DFT results

We ran transition-state theory on optB88-vdW//r2SCAN+rVV10 on the reaction Hf(MeCp)2Me(OMe) → Hf(MeCp)2(OMe)* + Me* (Hf(MeCp)2Me(OMe) = methoxo(methyl)bis(methylcyclopentadienyl)hafnium) at a full inhibitor layer of 3-hexyne (bound by hexyne → C6H9* + ½ H2; 3.2 per nm²), less one molecule per cell, on bare Ru(0001) (1.57 nm² cell, gas at 10 Pa) (remark: not checked against measurements; a product has no bond to the surface, and might desorb; an unconfirmed saddle; the product can fall back, so it assumes a further step that takes 1 s; with estimated vibrations) and found that its log10 of the net rate per site in s⁻¹, ignoring competing reactions (150 °C) is -17.7, its log10 of the net rate per site in s⁻¹, ignoring competing reactions (250 °C) is -17.7 and its log10 of the net rate per site in s⁻¹, ignoring competing reactions (350 °C) is -17.7.
We ran transition-state theory on ωB97M-V//r2SCAN+rVV10 on the reaction HfCl4 → HfCl3* + Cl* at a full inhibitor layer of acetic acid (bound by AcOH + OH* → C2H3O2* + H2O; 6.7 per nm²) on amorphous HfO2 with 6.7 OH per nm² (1.19 nm² cell, gas at 10 Pa) (remark: not checked against measurements; from a constrained structure, not a true saddle; one patch of a glass that a learned potential made; other bonds change too; the final products' energy is unknown; with estimated vibrations) and found that its log10 of the net rate per site in s⁻¹, ignoring competing reactions (150 °C) is -34.4, its log10 of the net rate per site in s⁻¹, ignoring competing reactions (250 °C) is -25.5 and its log10 of the net rate per site in s⁻¹, ignoring competing reactions (350 °C) is -21.1.
We ran transition-state theory on r2SCAN+rVV10 on the reaction NMe3 → C3H8N* + H* (by C-H scission, with the H going to the surface's N; NMe3 = trimethylamine) on clean (100)-oriented TiN surface (cell footprint 1.16 nm², gas pressure set to 10 Pa) (remark: this method missed its lab check on sticking probabilities; the product can fall back, so it assumes a further step that takes 1 s; with estimated vibrations) and found that its log10 of the net rate per site in s⁻¹, ignoring competing reactions (150 °C) is -16.4, its log10 of the net rate per site in s⁻¹, ignoring competing reactions (250 °C) is -15.7, its log10 of the net rate per site in s⁻¹, ignoring competing reactions (350 °C) is -15.3 and its log10 of the net rate per site in s⁻¹, ignoring competing reactions (450 °C) is -15.0.
We ran transition-state theory on r2SCAN+rVV10 on the reaction O-[C3H9Si]* + Mo(NMe2)4 → O-Mo(NMe2)3* + [C3H9Si]NMe2 (Mo(NMe2)4 = tetrakis(dimethylamido)molybdenum) at a full inhibitor layer of (dimethylamino)trimethylsilane (bound by SiMe3(NMe2) + H* → SiC3H9* + C2H7N; 2.8 per nm²), less one molecule per cell, on amorphous SiO$_2$ with 4.1×10¹⁴ OH/cm² (cell footprint 1.45 nm², gas pressure set to 10 Pa) (remark: not checked against measurements; from a constrained structure, not a true saddle; one patch of a glass that a learned potential made; the separated products may be too high; the slab has a lower form; with estimated vibrations) and found that its log10 of the net rate per site in s⁻¹, ignoring competing reactions (150 °C) is -23.9, its log10 of the net rate per site in s⁻¹, ignoring competing reactions (250 °C) is -20.3 and its log10 of the net rate per site in s⁻¹, ignoring competing reactions (350 °C) is -17.8.
We ran transition-state theory on rev-vdW-DF2//r2SCAN+rVV10 on the reaction MoCl5 → MoCl4* + Cl* at a full inhibitor layer of pyridine (bound by pyridine → C5H4N* + ½ H2; 4.6 per nm²) on clean Mo(110) (cell footprint 1.54 nm², gas pressure set to 10 Pa) (remark: not checked against measurements; each molecule is taken to wait as the bound ion; other bonds change too; the adsorbed precursor is ionized, so this holds only at about one per cell; the product can fall back, so it assumes a further step that takes 1 s; with estimated vibrations) and found that its log10 of the net rate per site in s⁻¹, ignoring competing reactions (250 °C) is -4.4, its log10 of the net rate per site in s⁻¹, ignoring competing reactions (400 °C) is -3.7 and its log10 of the net rate per site in s⁻¹, ignoring competing reactions (550 °C) is -4.6.
We ran transition-state theory on r2SCAN+rVV10 on the reaction [C5HF6O2]* + HfCp(NMe2)3 → NMe2* + [C5HF6O2]Hf(C5H5)(NMe2)2 (HfCp(NMe2)3 = (cyclopentadienyl)tris(dimethylamido)hafnium) at a full inhibitor layer of hexafluoroacetylacetone (enol) (bound by Hhfac + NH2* → C5HO2F6* + NH3; 1.7 per nm²), less one molecule per cell, on amorphous Si$_3$N$_4$ surface with 4.3 NH$_2$ nm⁻² and 4.3 NH nm⁻² (cell footprint 1.16 nm², gas pressure set to 10 Pa) (remark: not checked against measurements; a higher saddle may lie on the way; from a constrained structure, not a true saddle; its edge-sharing tetrahedra may be unusually reactive; one patch of a glass that a learned potential made; other bonds change too; the slab has a lower form; with estimated vibrations) and found that its log10 of the net rate per site in s⁻¹, ignoring competing reactions (150 °C) is -17.9, its log10 of the net rate per site in s⁻¹, ignoring competing reactions (250 °C) is -15.3 and its log10 of the net rate per site in s⁻¹, ignoring competing reactions (350 °C) is -13.5.
We ran transition-state theory on r2SCAN+rVV10 on the reaction [C4H7O]* + Hf(OtBu)4 → OtBu* + [C4H7O]Hf(OtBu)3* (Hf(OtBu)4 = tetrakis(tert-butoxo)hafnium) at a full inhibitor layer of butanal (bound by butanal → C4H7O* + ½ H2; 4.0 per nm²), less one molecule per cell, on clean W(110) (cell footprint 1.48 nm², gas pressure set to 10 Pa) (remark: not checked against measurements; from a constrained structure, not a true saddle; the final products' energy is unknown; with estimated vibrations) and found that its log10 of the net rate per site in s⁻¹, ignoring competing reactions (150 °C) is -27.7, its log10 of the net rate per site in s⁻¹, ignoring competing reactions (250 °C) is -23.8 and its log10 of the net rate per site in s⁻¹, ignoring competing reactions (350 °C) is -21.1.
We ran transition-state theory on rev-vdW-DF2//r2SCAN+rVV10 on the reaction C2H3O2* + H2O → AcOH + OH* at a full inhibitor layer of acetic acid (bound by AcOH → C2H3O2* + ½ H2; 6.7 per nm²) on clean Cu(111) (cell footprint 1.48 nm², gas pressure set to 10 Pa) (remark: r2SCAN+rVV10 missed its lab check on layers' densities and losses; includes a rearrangement of the surface; other bonds change too) and found that its log10 of the net rate per site in s⁻¹, ignoring competing reactions (150 °C) is -2.0, its log10 of the net rate per site in s⁻¹, ignoring competing reactions (250 °C) is -1.6, its log10 of the net rate per site in s⁻¹, ignoring competing reactions (350 °C) is -1.3 and its log10 of the net rate per site in s⁻¹, ignoring competing reactions (450 °C) is -1.0.
When the reaction [C4H10O3P]* + Mo(CO)6 → [C4H10O3P]Mo(CO)5* + CO at a full inhibitor layer of butylphosphonic acid (bound by BuPO3H2 + OH* → PC4H10O3* + H2O; 5.4 per nm²) on amorphous Al$_2$O$_3$ with 7.2×10¹⁴ OH/cm² (cell footprint 1.11 nm², gas pressure set to 10 Pa) is calculated with transition-state theory on HSE06-D3(BJ)//r2SCAN+rVV10 (remark: not checked against measurements; a higher saddle may lie on the way; from a constrained structure, not a true saddle; one patch of a glass that a learned potential made; the constraint may raise the top; the reference layer relaxed to a lower form; the slab has a lower form; with estimated vibrations), the log10 of the net rate per site in s⁻¹, ignoring competing reactions (150 °C) is -26.0, the log10 of the net rate per site in s⁻¹, ignoring competing reactions (250 °C) is -21.1 and the log10 of the net rate per site in s⁻¹, ignoring competing reactions (350 °C) is -17.7.